First-principles data

According to r²SCAN-L, Mo2SiGe [Cmmm, orthorhombic] has a volume of 15 Å³/atom.
At the r²SCAN level, AgNa2YCl6 [R3, rhombohedral] (same cell size and shape as KNa2YCl6) (remark: without LO-TO splitting) shows a highest zone-center phonon of 255 cm-1.